With r2SCAN, we obtain for calcium zinc oxysulfide (CaZnOS) (Cmc21) (at 300 K) a κL,a of 7.9 W/(m K), a phonon thermal conductivity along b of 6.2 W/(m K) and a κ_lat (c axis) of 6.3 W/(m K).

Calculations on LaRhC2 (P41) with HSE06 + spin-orbit coupling yield a 300 K intrinsic carrier concentration of 1.4e+18 per cm³, a 600 K intrinsic carrier concentration of 2.5e+19 per cm³ and a 900 K intrinsic carrier concentration of 8.2e+19 per cm³.

Calculations on GaInSe4Zn (I-4) with r2SCAN+rVV10 and r2SCAN yield a single-crystal elastic constant C11 of 63.7 GPa, a single-crystal elastic constant C12 of 39.7 GPa, a single-crystal elastic constant C13 of 31.5 GPa, a single-crystal elastic constant C33 of 61.8 GPa, a single-crystal elastic constant C44 of 30.1 GPa and a single-crystal elastic constant C66 of 39.6 GPa.

With r2SCAN+rVV10 and r2SCAN, we obtain for PbSe2 (Pa-3) a peak center of the strongest Raman line of 119 1/cm, a percentage contribution of the strongest mode to the total integrated Raman intensity of 70, a scattering efficiency per unit path length and solid angle of the strongest Raman peak of 67000 ×10⁻⁹ per cm per sr, a Raman efficiency summed over all modes of 95000 ×10⁻⁹ per cm per sr and an isotropic average of the electronic dielectric tensor of 11.25.

Calculations on hole transport in AsAu2P2 (C2/m) with HSE06 + spin-orbit coupling yield a thermopower at 900 K for a doping level of 1e+18 cm⁻³ of -17 μV/K, a thermopower at 900 K for a doping level of 1e+19 cm⁻³ of 8 μV/K, a thermopower at 900 K for a doping level of 1e+20 cm⁻³ of 143 μV/K and a thermopower at 900 K for a doping level of 1e+21 cm⁻³ of 70 μV/K.

With r2SCAN, we obtain for CaIr2O9Sr3 (P21/c) (at 300 K) an upper cut-off frequency enclosing 50% of the integrated spectral thermal conductivity κ(ω) for 100 nm grains of 54 1/cm and an upper cut-off frequency enclosing 90% of the integrated spectral thermal conductivity κ(ω) for 100 nm grains of 124 1/cm.

Calculations on hole transport in Ag2Ga2S3Se (C2) with HSE06 + spin-orbit coupling yield a thermopower at 900 K for a doping level of 1e+18 cm⁻³ of 743 μV/K, a thermopower at 900 K for a doping level of 1e+19 cm⁻³ of 545 μV/K, a thermopower at 900 K for a doping level of 1e+20 cm⁻³ of 351 μV/K and a thermopower at 900 K for a doping level of 1e+21 cm⁻³ of 173 μV/K.

With HSE06 + spin-orbit coupling, we obtain for CB electrons in I2O15S4 (P1) a thermopower at 900 K for a doping level of 1e+18 cm⁻³ of -736 μV/K, a thermopower at 900 K for a doping level of 1e+19 cm⁻³ of -538 μV/K, a thermopower at 900 K for a doping level of 1e+20 cm⁻³ of -338 μV/K and a thermopower at 900 K for a doping level of 1e+21 cm⁻³ of -130 μV/K.